Computed values

Q: What does PBEsol give for hexagonal BaAs in No. 187?
A: The GH is 16.53 GPa, the polycrystalline Young's modulus (Hill) is 42.93 GPa, the C11 is 67.33 GPa, the C12 is 41.20 GPa and the C13 is 15.19 GPa.

Task: estimate the PET-OMat-S (machine-learned potential) result for trigonal ordered Zr₀.₅Ti₀.₅NiAuAl in No. 156.
Answer: GH 53.45 GPa, polycrystalline Young's modulus (Hill) 142.0 GPa, C11 221.9 GPa, C12 108.8 GPa, C13 91.90 GPa and C33 216.3 GPa